Simulation summary

compound; case; method; remark; result
a free-standing (112) film of 8 cation layers cut from tetragonal (P42/nmc) HfO2; indexed on a 3.6 × 3.6 × 5.2 Å cell, with 1 × (3 O replaced by 2 N) on each face per 36 Å² cell; r²SCAN+rVV10; "not checked against measurements; the film left that phase as it relaxed, and what it became depends on the search"; change from the bulk in the spacing between cation layers 7 and 8 (counted from the face with the higher vacuum level) -18.2 %
polar o-phase (Pca21) Hf₀.₅Zr₀.₅O₂ (011) film with 8 layers of metal ions and vacuum on both sides; P ∥ c, alternating Hf/Zr planes, 1 × (OH⁻ on the P+ face, H⁺ on the P− face) adsorbed per 37 Å²; r²SCAN+rVV10; not checked against measurements; change from the bulk in the spacing between cation layers 7 and 8 (counted from the polarization's positive face) -9.5 %
a free-standing (101) film of 8 cation layers cut from tetragonal (P42/nmc) ZrO2; indexed on a 3.6 × 3.6 × 5.2 Å cell, with 4 × (O replaced by 2 F) on each face per 45 Å² cell; r²SCAN+rVV10; "not checked against measurements; it may have no barrier to the lower form; only metastable"; change from the bulk in the spacing between cation layers 7 and 8 (counted from the face with the higher vacuum level) 5.4 %